DFT results

Q: What does r²SCAN give for the (112̄2) facet of lanthanum yttrium germanide (La₂Y₃Ge₃) (P6₃/mcm, No. 193)?
A: The surface energy is 1.0 J/m².

Task: estimate the r²SCAN+rVV10 result for the (100) facet of cesium zinc tin selenide (Cs₂ZnSnSe₄) (I4̄2m, No. 121).
Answer: surface energy 0.3 J/m²